Simulation summary

- the aqueous cleavage of the Si-Si bond of SiH(SiH3)2-SiH3 (a cluster model of silicon) by HF2⁻, 2 further explicit waters, etchant at 1 mol/L, an alternative to the lowest path found, associative path: ωB97M-V/C-PCM//B3LYP-D4 (remark: this method missed its lab check) effective activation Gibbs energy at 25 °C (maximum rise above the lowest preceding minimum, reactants included) 110.2 kJ mol⁻¹
- hydroxylated α-cristobalite SiO2(101) (single silanols, 4.9 OH/nm²), band of the Si-O stretch of OH bonded to Si (mixed with the bend of OH bonded to Si; motion of the slab's own bonds; the lower in wavenumber of 2 such; one mode per cell) at the reacting site after the step Hf-O-H* + SiMe3(NMe2) → Hf-O-SiMe3* + HNMe2 (earlier: HfCl4 binds at O-H and loses Cl as HCl, then H2O replaces the grafted group's Cl with OH, releasing HCl (three times)), 1.6 nm² cell: PBEsol (remark: another conformer than in r2SCAN+rVV10; the product may have lower forms) average length of the stretching bonds 1.640 Å
- hydroxylated monoclinic HfO2 (-111) with terminal OH, bridging OH and H2O densities of 2.3, 2.3 and 2.3 nm⁻² respectively, reaction O-H* + HfCl4 → O-HfCl3* + HCl (first ligand exchange), 1.31 nm² cell: rev-vdW-DF2//r2SCAN+rVV10 (remark: r2SCAN+rVV10 missed its lab check on barriers; a higher saddle may lie on the way; other bonds change too; the products lie above the transition state; the saddle covers only part of the step; the saddle may be that of another motion) activation energy from the adsorbed state 0.68 eV, energy of the transition state with respect to the infinitely separated reactants -1.69 eV
- ordered GeSe0.25S0.75 (P-1, triclinic), Cr interstitial (Cr_i), an ordered alloy, with the pure elements as reservoirs: HSE06 (remark: a lower state may be missing; a hybrid suits this metal reservoir poorly; not checked against measurements) defect formation energy at mid-gap 0.77 eV, stable charge state q at midgap EF 1 e, formation energy (charge +3, Fermi level at VBM) -0.82 eV, formation energy (charge +2, Fermi level at VBM) -0.64 eV, formation energy (charge +1, Fermi level at VBM) -0.04 eV, formation energy (charge 0, Fermi level at VBM) 1.16 eV
- amorphous In-Zn oxide (In:Zn = 1:1), In atom (bonded to 5 O at 2.05 to 2.44 Å), defect-free, quenched sample 7: LAK on r2SCAN geometries (remark: such values missed their lab check, which had only other elements; a learned potential made the glass) C_Q(¹¹⁵In) 194 MHz
- pristine Rh(111), ordered monolayer of the phosphonic acid C8H19O3P (R-PO(OH)2 → RPO3* + H2, R = octyl), 3.22 molecules per nm², 1 per cell: r2SCAN+rVV10 on rev-vdW-DF2 geometries (remark: not checked against measurements) ΔE_rxn per molecule (vs uncoated surface + gas, negative if favourable) -1.60 eV, work function of the bare surface 5.25 eV
- solid Al(C13H30N3S)(Me)2 (C13H30N3S has SMILES CC(C)(C)N=S(C)(=NC(C)(C)C)[N-]C(C)(C)C), molecular crystal, space group P21/c, 8 formula units per primitive cell, an ordered model of a disordered crystal: rev-vdW-DF2 ρ 1.065 g/cm3, unique-axis cell parameter 16.310 Å
- reaction Si2H6* → 2 SiH3* on Co/Si-terminated CoSi(100) precovered with 13.7 Si per nm², 1.17 nm² cell: optB88-vdW//rev-vdW-DF2 (remark: the same calculation in rev-vdW-DF2 missed its lab check on clean surfaces' barriers; it binds differently on the clean surface) ETS(covered) − ETS(clean), both relative to the gas phase 2.13 eV
- the gas-phase ligand exchange ScBr3 + SiH2Cl2 → ScHBr2 + SiHBrCl2: ωB97M-V//ωB97X-D3(BJ) (remark: not checked against measurements) TS enthalpy at 298 K relative to separated reactants (singlet pathway, step 1 of 2) 44.7 kJ mol⁻¹
- tungsten monocarbide (P-6m2, hexagonal), Rh diffusion via vacancies, on W's site, paired with a vacancy of W: PBEsol on r2SCAN geometries (remark: not checked against measurements) solute–vacancy binding enthalpy at 0 K (positive when the pair is bound) 0.62 eV
- decomposition step of surface-bound cyclic CH2CH2CH2CH2CH2 to cyclic CH2CH2CH2CH2CH plus adsorbed H on Si/Ti-terminated Ti5Si3(0001): optB88-vdW//rev-vdW-DF2 (remark: the same calculation in rev-vdW-DF2 missed its lab check; the program warned about an electronic state) reaction barrier measured from the adsorbed reactant 0.27 eV, transition-state energy relative to the gas-phase reactant -0.36 eV
- Si(110) with adsorbed H covering the rest of the surface, band of the Si-H stretch of SiH bonded to three Si (4 modes per cell) beside the reacting site before the step GaCl3(g) → GaCl2* + Cl* (at two bonded surface atoms (bare Si and bare Si)), 1.3 nm² cell: rev-vdW-DF2 intensity-weighted average harmonic wavenumber 2068 1/cm
- Zn4SeS3 (P-43m), W on Zn's site, an ordered alloy: HSE06 PL band width W(300 K) for electron capture by the +2 state 0.38 eV
- Ni(acac)2 adsorbed on Al/Ni-terminated NiAl(110) precovered with 4.9 C2H5 per nm², 1.64 nm² cell, acac: acetylacetonate: rev-vdW-DF2 longest C–C bond in the adsorbed species 1.51 Å, Ni–O bond length in the adsorbate 1.84 Å, C–O bond length in the adsorbate 1.28 Å
- AlSb (F-43m), Br on Sb's site: HSE06 (remark: spin-orbit coupling matters here, and is left out) ε(0/2+) − Ev 0.92 eV, Ec − ε(0/2+) 0.84 eV
- beta-Ga2O3 (C2/m), S on O's site, charge +1, spin 1/2, on the O site with 3 Ga at a mean 1.91 Å, about C1 symmetry, nucleus: Ga with 3 O at 1.80 to 1.83 Å and 1 S at 2.22 Å, 2.22 Å from the atom with the most spin: DD-PBE0 on HSE06 geometries (remark: this charge is never the stable one) ⁶⁹Ga nuclear quadrupole coupling eQV_zz/h 30.6 MHz, spin-up minus spin-down electron count in the atom's Voronoi cell 0.000 electrons
- Ir(CH2CHCHCH2)Cp adsorbed on Ir(111) precovered with 5.6 NH per nm², 1.61 nm² cell: rev-vdW-DF2 (remark: this method missed its lab check on clean surfaces; the layer has a lower arrangement that the search missed; the search may have missed a lower arrangement of the layer) formation energy (against Ir(CH2CHCHCH2)Cp(g)) -0.89 eV
- monoclinic zirconium(IV) oxide, Cr-on-Zr substitution (CrZr), charge +1, spin 1/2, about C1 symmetry, nucleus: O with 1 Cr at 1.78 Å and 2 Zr at 2.16 to 2.21 Å, 1.78 Å from the atom with the most spin: PBEsol on HSE06 geometries isotropic ¹⁷O hyperfine constant A_iso 2.52 MHz, anisotropic part b of the ¹⁷O hyperfine interaction (A∥ = a_iso + 2b) -11.8 MHz, quadrupolar coupling constant χ of oxygen-17 -3.12 MHz, spin-up minus spin-down electron count in the atom's Voronoi cell 0.040 electrons
- cubic diamond (carbon), substitutional Li impurity (LiC), charge 0, spin 3/2, about C3v symmetry, nucleus: C with 4 C at 1.48 to 1.55 Å, 1.48 Å from the atom with the most spin, mean of 3 alike: HSE06 isotropic ¹³C hyperfine coupling constant -6.21 MHz, ¹³C anisotropic hyperfine parameter b (A∥ = a + 2b) 0.97 MHz, spin-up minus spin-down electron count in the atom's Voronoi cell 0.007 electrons, s-projected spin magnetization within the atom's PAW sphere -0.003 electrons, PAW-sphere p spin population of the atom -0.004 electrons
- divanadium nitride (P-31m, trigonal), In diffusion via vacancies, on V's site, paired with a vacancy of V, rich limits set by the pure elements or spontaneous vacancies, ignoring other compounds: r2SCAN (remark: this method missed its lab check; diffusion in real samples may be far faster) V-rich activation energy for diffusion via equilibrium vacancies 4.98 eV, N-rich activation energy for diffusion via equilibrium vacancies 3.33 eV
- amorphous In-Zn-O with In:Zn = 1:5, O atom (bonded to 4 Zn at 1.92 to 2.03 Å) (the lower in coupling of 2 such), defect-free, quenched sample 3: LAK on r2SCAN geometries (remark: such values missed their lab check; a learned potential made the glass; the sign means little, as η is near 1) ¹⁷O quadrupole coupling constant (C_Q) 1.63 MHz
- amorphous Ga-Zn oxide (Ga:Zn = 2:1), O atom (bonded to 1 Ga and 2 Zn; 2.57 Å from the defect) at an O vacancy holding two H (charge 0; as two H on metals; the missing O was bonded to 2 Ga and 1 Zn; nearest metals Ga at 1.7 Å, Zn at 1.8 Å, Ga at 2.1 Å, Ga at 3.0 Å and Ga at 3.3 Å): LAK on r2SCAN geometries (remark: such values missed their lab check; a learned potential made the glass) ¹⁷O quadrupole coupling constant (C_Q) -4.23 MHz
- In-Ga-Zn oxide (amorphous, 1:3:6 metal atomic ratio), 12 O atoms (those within 4 Å of the defect) at an O vacancy (charge +2; the missing O was bonded to 1 Ga and 2 Zn; nearest metals Zn at 2.3 Å, Zn at 2.4 Å, Zn at 2.9 Å, Ga at 3.0 Å and Ga at 3.1 Å): r2SCAN (remark: not checked against measurements; a learned potential made the glass; includes a lasting rearrangement of the glass; without the cell's charged background, about 0.2 eV higher per unit of positive charge) mean initial-state ΔEB(O 1s) relative to the same atoms with no defect 0.21 eV
- w-aluminium nitride, pair made of a S-on-N substitution and a Si-on-Al substitution (SN–SiAl), charge +1, spin 1/2, about Cs symmetry, nucleus: Al with 4 N at 1.89 to 1.93 Å, 3.28 Å from the atom with the most spin: DD-PBE0 on HSE06 geometries spin-up minus spin-down electron count in the atom's Voronoi cell 0.017 electrons
- O_i point defect near the interface of a-HfO2 on a-In3GaZn2O8, 4.3 Å into the amorphous In3GaZn2O8 from interface 2, bonded to 2 In + 2 Zn at charge +2, bonded to 3 In + 1 Zn at charge -2, Fermi level at the VBM of amorphous In3GaZn2O8, against O2 molecules: HISS (remark: one site in one model; the defect moves or rebonds away from this site; its depth differs with its charge; not checked against measurements) E_form(q = +2) -1.78 eV
- clean α-Al2O3(1-102) surface, ordered monolayer of the carboxylic acid C7H6O2 (R-COOH → RCOO* + H*, R = phenyl, H* on a surface anion), 4.11 molecules per nm², 2 per cell: BEEF-vdW on rev-vdW-DF2 geometries (remark: this kind of calculation missed its lab check; such changes were mostly too negative) work function change upon coating (vacuum level shift, no band bending) -1.92 eV
- hexagonal germanium(IV) oxide, pair made of a Hf-on-Ge substitution and a vacancy on the Ge sublattice (HfGe–VGe), charge 0, atom: Hf with 5 O at 1.94 to 2.74 Å, part of the defect: r2SCAN ΔSCF (remark: such values missed their lab check, which had only other elements; the frozen core may make Hf's shifts 10 to 20% too large) Hf 4f core-level shift with respect to Hf_Ge in the 0 charge state 0.39 eV, Hf 4f initial-state CLS vs. Hf_Ge (q = 0) 0.51 eV, Hf 4f XPS shift due to final-state effects (referenced to hafnium substituting for germanium in the 0 charge state) -0.12 eV
- ordered Hf0.5Zr0.5O2 (Pc, monoclinic), pair made of a Ta-on-Hf substitution and an O interstitial (Ta_Hf–O_i), polar orthorhombic phase, Hf and Zr in alternate (001) planes, charge -2, spin 1/2, about C1 symmetry: PBEsol on HSE06 geometries net unpaired spin on all hafnium atoms combined 0.08 electrons, net unpaired spin on all oxygen atoms combined 0.28 electrons, net unpaired spin on all tantalum atoms combined 0.56 electrons, net unpaired spin on all zirconium atoms combined 0.08 electrons
- Ge(110) surface covered with adsorbed hydrogen, reaction SiH3CH3(g) + H* → SiH2CH3* + H2(g) (exchange with a surface group; the two bonds swap partners) at a surface Ge atom, 1.36 nm² cell: RPBE//r2SCAN+rVV10 (remark: not checked against measurements) E_ads before reaction (negative = bound) 0.11 eV, reaction energy ΔE, separated reactants → separated products 0.10 eV, reaction energy from separated reactants to adsorbed products, before desorption 0.11 eV, E_des (product) -0.01 eV
- anatase TiO2 co-doped with 1 Zn substituting for Ti and 2 interstitial H per 16 formula units, lowest arrangement found, stress-free, space group P1, the ideal anatase cell's axes a ≤ b: LDA (remark: not checked against measurements; includes local shifts around the defects) average Ti polar off-centering along a 0.013 Å, average polar displacement of Ti along b 0.004 Å, mean Ti polar displacement ⟨uc⟩ 0.002 Å, ionic contribution to the polarization based on formal charges 1.5 μC/cm2
- lone Ni adatom on biaxially stretched single-layer WS2 (3% tensile strain): HSE06//r2SCAN+rVV10 (remark: the same calculation in r2SCAN+rVV10 missed its lab check on barriers) adatom migration barrier for hopping in the most favorable direction 0.773 eV
- alpha-gallium mononitride, pair made of a B-on-Ga substitution and a N interstitial (B_Ga–N_i), charge +3, atom: N with 2 N at 1.32 Å and 1 B at 1.47 Å, part of the defect: r2SCAN N Bader charge q (ground state) -0.49 e